First-principles data

the reaction N2H4* → 2 NH2* on Ru(0001) precovered with 11.8 O per nm², 1.02 nm² cell; r2SCAN+rVV10//rev-vdW-DF2 (remark: the same calculation in rev-vdW-DF2 missed its lab check on clean surfaces' barriers; the layer rearranges into a higher form than its reference, and a lower one may exist; any barrier to entering the layer is left out); transition-state energy referenced to the vapour-phase reactant: -0.64 eV
CaF2 (211) surface (space group No. 225), fluorite phase, 15.5 Å slab model, atomic positions optimized in a (1×1) cell, cleaved between atomic layers separated by 1.11 Å, each face exposing calcium and fluorine, for the fluorine lying 2.18 Å deeper than the outermost atom; r²SCAN (remark: may depend on the slab's thickness); vertical shift from the bulk lattice site (positive towards the vacuum): -0.03 angstrom; lateral displacement relative to the bulk-terminated position: 0.03 angstrom; Bader effective charge Q: -0.85 e; nearest F–Ca separation: 2.311 angstrom
reaction Ti(N(CH3)2)3(Cp)* + H* → Ti(N(CH3)2)2(Cp)* + HN(CH3)2* on Si-terminated C49-TiSi2(021) (axes a < c < b); RPBE//rev-vdW-DF2 (remark: the saddle is only one stage's, and another may be higher; DFT didn't follow the whole path); E_act vs. separately adsorbed reactants: 1.36 eV
fluorinated β-Ga2O3(010), with 11.6 F per nm², ligand transfer F* + AlH(CH3)2 → H* + AlF(CH3)2, which hands H to a top Ga atom (originally bonded to 3 F and 2 O), 1.37 nm² cell; transition-state theory on rev-vdW-DF2//r2SCAN+rVV10 (remark: r2SCAN+rVV10 missed its lab check on barriers; a lower path may exist; the products lie above the transition state; the surface is metastable, as it has a lower form); log10 of the surface reaction rate constant in s⁻¹ at 150 °C, from the adsorbed state: 7.7; log10 of the surface reaction rate constant in s⁻¹ at 250 °C, from the adsorbed state: 8.7; log10 of the surface reaction rate constant in s⁻¹ at 350 °C, from the adsorbed state: 9.3
Al substituting for Sc at the Σ3 (112)[1-10] symmetric tilt grain boundary in L12 Al3Sc, 1.22 solute atoms/nm²; PBEsol + Landauer transport (remark: the same calculation in r2SCAN missed its lab check on pure metals' clean boundaries; may not be converged); impurity-induced excess boundary resistance (resistance × area): 0.050 fΩ m²; resistance–area product (RA): 1.78 fΩ m²; mean electron reflection probability: 50.2 %; ballistic Landauer conductance per unit area: 0.2812 ×10¹⁵ S/m²
Sb on Ta's site in amorphous TaN, mean over sites; PBEsol on r2SCAN geometries (remark: not checked against measurements; a learned potential made the glass; some hops don't start from their lowest state; some hops differ from the host atom's; only 2 sites gave a value; sites were chosen for an easy hop of the host's atom); binding energy to a neighboring Ta vacancy (positive = attractive): 1.09 eV; vacancy-hop activation energy relative to Ta self-diffusion (migration barrier difference minus binding energy): -2.23 eV
free-standing slab model of the anatase (I41/amd) TiO2 (001) surface containing 3 cation layers, no adsorbates; HSE06 on r2SCAN+rVV10 geometries (remark: not checked against measurements); specific surface energy (mean of both faces): 1.09 J/m^2; magnitude of the vacuum-level step across the film: 0.00 eV
Pt (space group No. 225), freestanding 1.36 nm (111) film, 6-atomic-layer film with current flowing along [1-21] at 300 K; PBEsol + non-self-consistent spin-orbit coupling (remark: not checked against measurements); conductance per unit width in the ballistic limit (Fermi energy shifted by -0.2 eV): 29.5 G₀/nm; conductance per unit width in the ballistic limit (Fermi energy shifted by -0.1 eV): 28.5 G₀/nm; conductance per unit width in the ballistic limit (Fermi energy shifted by +0.1 eV): 23.7 G₀/nm; conductance per unit width in the ballistic limit (Fermi energy shifted by +0.2 eV): 21.7 G₀/nm
gaseous Fe(CO)3(NCMe), name: (acetonitrile)tricarbonyliron; B2GP-PLYP-D3(BJ)//ωB97X-D3(BJ) (remark: not checked against measurements; spin-contaminated); IE_v: 6.63 eV; adiabatic electron affinity Eea: 0.63 eV; vertical electron detachment energy of the anion: 0.74 eV
bare monoclinic WO3(001), ordered monolayer of the sulfonic acid C4H10O3S (R-SO3H → RSO3* + H*, R = butyl, H* on a surface anion), 3.69 molecules per nm², 2 per cell; optB88-vdW on rev-vdW-DF2 geometries (remark: this kind of calculation missed its lab check; such changes were mostly too negative; protons moved, so the layer isn't quite the equation's product); work function change upon coating (vacuum level shift, no band bending): -1.01 eV
SiO2 (amorphous, ordinary density, from bond switching), one NH3 molecule, bottleneck geometry for a single cell: centre to nearest atom of the empty glass 2.23 Å, ring composition 7 Si and 7 O, shortest guest–glass separation H···O 1.87 Å; r2SCAN+rVV10 (remark: not checked against measurements; the glass is a bond-switching model; a lower path may be missing); Ea for permeation (highest transition state on the easiest route through the glass vs. the free gas): 0.36 eV; diffusion barrier (highest point on the lowest-barrier path through the glass, relative to the lowest-energy site): 0.98 eV; zero-point energy (ZPE) correction to the energy barrier for permeation: 0.13 eV
amorphous InGaZnO4 of low density (4.75 g/cm³), O atom (bonded to 1 In and 2 Ga at 1.83 to 2.12 Å), defect-free, quenched sample 1; LAK on r2SCAN geometries (remark: such values missed their lab check; a learned potential made the glass); electric quadrupole coupling constant C_Q of the O-17 nucleus: 5.87 MHz